r2SCAN-D4//ωB97X-D3(BJ) predicts that the gas-phase dissociative ionization e⁻ + Cu(OH)(Me-amd) → Cu(OH) + Me-amd⁺ (rearranged) + 2 e⁻ (Me-amd: N,N'-dimethylacetamidinato) (remark: not checked against measurements) has a thermochemical threshold at 0 K of 11.22 eV.
ωB97M-V//ωB97X-D3(BJ) predicts that O-atom loss on electron ionization of gaseous NbOCl2 (products: NbCl2⁺ + O + 2 e⁻) (remark: not checked against measurements) has a thermochemical threshold at 0 K of 15.24 eV.
ωB97M-V//ωB97X-D3(BJ) predicts that the gas-phase electron-impact dissociative ionization IrFCl + e⁻ → Cl⁺ + IrF + 2e⁻ (remark: not checked against measurements; includes a large, rough spin-orbit shift) has a thermochemical threshold at 0 K of 17.04 eV.
ωB97M-V//ωB97X-D3(BJ) predicts that dissociative electron attachment to gas-phase Si(CF3)Cl2 forming CF3⁻ and SiCl2 (remark: not checked against measurements) has a thermochemical threshold at 0 K of -0.22 eV.
CCSD(T)//ωB97X-D3(BJ) predicts that the gas-phase dissociative electron attachment e⁻ + CH2SiMe3 → CH3Si(CH)(CH3)2⁻ + H (parent molecule: trimethylsilylmethyl radical) (remark: not checked against measurements) has a thermochemical threshold at 0 K of 3.43 eV.
r2SCAN-D4//ωB97X-D3(BJ) gives the gas-phase dissociative ionization e⁻ + Ir(MeCp) → Ir⁺ + MeCp + 2 e⁻ (remark: not checked against measurements; includes a large, rough spin-orbit shift; a ground state's spin is unsure) a thermochemical threshold at 0 K of 11.84 eV.
ωB97M-V//ωB97X-D3(BJ) gives the gas-phase dissociative ionization e⁻ + Co(C2Me2)(CO)(NO) → Co(CO)(NO) + MeC≡CMe⁺ + 2 e⁻ (C2Me2: 2-butyne) (remark: not checked against measurements; spin-contaminated) a thermochemical threshold at 0 K of 10.76 eV.
B2GP-PLYP-D3(BJ)//ωB97X-D3(BJ) predicts that dissociative attachment of an electron to an isolated P(CF3) molecule yielding CF3⁻ and atomic P (remark: not checked against measurements) has a thermochemical threshold at 0 K of 0.88 eV.
r2SCAN-D4//ωB97X-D3(BJ) gives the gas-phase dissociative ionization e⁻ + BBrI → BBr + I⁺ + 2 e⁻ (remark: not checked against measurements) a thermochemical threshold at 0 K of 12.78 eV.
CCSD(T)//ωB97X-D3(BJ) predicts that the reaction AlOF(g) + e⁻ → AlF(g) + O⁻(g) (remark: not checked against measurements) has a thermochemical threshold at 0 K of 2.75 eV.
B2GP-PLYP-D3(BJ)//ωB97X-D3(BJ) predicts that S⁻ formation from gaseous CrS3 by electron-induced ion-pair dissociation, leaving a rearranged CrS2⁺ fragment (remark: not checked against measurements) has a thermochemical threshold at 0 K of 7.85 eV.
r2SCAN-D4//ωB97X-D3(BJ) predicts that the gas-phase dissociative ionization e⁻ + EtPO3H2 → CH3CHP(O)(OH)2 + H⁺ + 2 e⁻ (parent molecule: ethylphosphonic acid) (remark: not checked against measurements) has a thermochemical threshold at 0 K of 17.57 eV.
ωB97M-V//ωB97X-D3(BJ) gives the formation of the CHFCl⁺/I⁻ ion pair in electron collisions with free CHFClI molecules (remark: not checked against measurements) a thermochemical threshold at 0 K of 7.41 eV.
B2GP-PLYP-D3(BJ)//ωB97X-D3(BJ) predicts that the gas-phase ion-pair formation e⁻ + Ni(CO)3(py) → Ni(CO)3⁻ + pyridine⁺ + e⁻ (py: pyridine) (remark: not checked against measurements; the double hybrid and the other functionals disagree; spin-contaminated) has a thermochemical threshold at 0 K of 9.51 eV.
PBE0-D3(BJ)//ωB97X-D3(BJ) gives the gas-phase dissociative ionization e⁻ + RhCp2 → RhCp + Cp⁺ + 2 e⁻ (remark: not checked against measurements) a thermochemical threshold at 0 K of 11.96 eV.
r2SCAN-D4//ωB97X-D3(BJ) predicts that the gas-phase dissociative ionization e⁻ + IrCp(CNMe) → Ir(CNMe)⁺ + Cp + 2 e⁻ (CNMe: methyl isocyanide) (remark: not checked against measurements; a ground state's spin is unsure) has a thermochemical threshold at 0 K of 10.64 eV.
CCSD(T)//ωB97X-D3(BJ) predicts that dissociative electron attachment to gas-phase C2HF forming CH⁻ and CF (parent molecule: fluoroacetylene) (remark: not checked against measurements) has a thermochemical threshold at 0 K of 6.23 eV.
r2SCAN-D4//ωB97X-D3(BJ) predicts that the reaction CH2FCN(g) + e⁻ → CHFCN⁻(g) + H(g) (parent molecule: fluoroacetonitrile) (remark: not checked against measurements) has a thermochemical threshold at 0 K of 2.20 eV.
CCSD(T)//ωB97X-D3(BJ) predicts that the gas-phase dissociative electron attachment e⁻ + SiMe3(OMe) → SiMe2(OMe) + CH3⁻ (remark: not checked against measurements) has a thermochemical threshold at 0 K of 3.93 eV.
PBE0-D3(BJ)//ωB97X-D3(BJ) predicts that the reaction InCl3(CO)(g) + e⁻ → InCl2(CO)(g) + Cl⁻(g) (remark: not checked against measurements) has a thermochemical threshold at 0 K of 0.23 eV.
CCSD(T)//ωB97X-D3(BJ) gives the gas-phase dissociative ionization e⁻ + EtCOMe → CH3CHC(O)CH3 + H⁺ + 2 e⁻ (parent molecule: 2-butanone) a thermochemical threshold at 0 K of 17.48 eV.
ωB97M-V//ωB97X-D3(BJ) predicts that the gas-phase dissociative electron attachment e⁻ + Mo(MeCp)(CO)2(NO) → Mo(CO)2(NO) + MeCp⁻ (remark: not checked against measurements; the double hybrid and the other functionals disagree) has a thermochemical threshold at 0 K of 3.49 eV.
PBE0-D3(BJ)//ωB97X-D3(BJ) predicts that Cl-atom loss on electron ionization of gaseous PbCl2 (products: PbCl⁺ + Cl + 2 e⁻) (remark: not checked against measurements) has a thermochemical threshold at 0 K of 10.83 eV.
PBE0-D3(BJ)//ωB97X-D3(BJ) predicts that the gas-phase dissociative ionization e⁻ + AgBr → Ag + Br⁺ + 2 e⁻ (remark: not checked against measurements; includes a large, rough spin-orbit shift) has a thermochemical threshold at 0 K of 14.50 eV.
B2GP-PLYP-D3(BJ)//ωB97X-D3(BJ) predicts that the formation of the SnO⁺/F⁻ ion pair in electron collisions with free SnOF molecules (remark: not checked against measurements) has a thermochemical threshold at 0 K of 9.17 eV.
ωB97M-V//ωB97X-D3(BJ) predicts that the reaction CHClBr2(g) + e⁻ → CHClBr(g) + Br⁻(g) (remark: not checked against measurements) has a thermochemical threshold at 0 K of -0.77 eV.
PBE0-D3(BJ)//ωB97X-D3(BJ) predicts that the gas-phase dissociative electron attachment e⁻ + SiBr(OMe)2 → Si(OMe)2 + Br⁻ (remark: not checked against measurements) has a thermochemical threshold at 0 K of -1.03 eV.
B2GP-PLYP-D3(BJ)//ωB97X-D3(BJ) gives the gas-phase dissociative ionization e⁻ + InH2(iPr) → InH2⁺ + iPr + 2 e⁻ (remark: not checked against measurements) a thermochemical threshold at 0 K of 8.94 eV.
PBE0-D3(BJ)//ωB97X-D3(BJ) gives H-atom loss on electron ionization of gaseous SiH2BrI (products: SiHBrI⁺ + H + 2 e⁻) (remark: not checked against measurements) a thermochemical threshold at 0 K of 11.11 eV.
B2GP-PLYP-D3(BJ)//ωB97X-D3(BJ) predicts that the gas-phase dissociative ionization e⁻ + Al(MeCp)Me → Al(MeCp) + CH3⁺ + 2 e⁻ (remark: not checked against measurements) has a thermochemical threshold at 0 K of 10.78 eV.
PBE0-D3(BJ)//ωB97X-D3(BJ) predicts that the gas-phase dissociative electron attachment e⁻ + Fe(NO)2 → Fe(NO) + NO⁻ (remark: not checked against measurements; a ground state's spin is unsure) has a thermochemical threshold at 0 K of 2.25 eV.
B2GP-PLYP-D3(BJ)//ωB97X-D3(BJ) predicts that the gas-phase dissociative ionization e⁻ + Cu(CO)2 → Cu(CO)⁺ + CO + 2 e⁻ (remark: not checked against measurements) has a thermochemical threshold at 0 K of 7.80 eV.